* Mg4CrRhV6O16 (space group R-3m): r2SCAN meta-GGA total magnetic moment per atom 0.3 μB/atom